Simulation summary

Within r²SCAN+rVV10, a full inhibitor layer of aniline (bound by aniline + OH* → C6H6N* + H2O) on m-HfO₂(1̄11) with surface hydroxyls present as bridging OH (2.3 nm⁻²) and terminal OH (2.3 nm⁻²) (supercell area 1.31 nm², surface density 4.6 molecules per nm²) (remark: the full layer is unfavourable at 200 °C and 100 Pa) is found to have an average length of the N–Hf bonds anchoring the molecules to the surface of 2.23 Å, an average Bader charge on each molecule's largest adsorbed fragment of -0.63 e and a change in the cell's dipole moment from the uninhibited surface (positive if its positive end points outward) of 0.25 e Å.